Q: What does PBEsol give for Ir2NbZr2 (No. 71) (at the lattice parameters of Zr2NbCo2) (remark: without LO-TO splitting)?
A: The ω_max(Γ) is 335 cm⁻¹.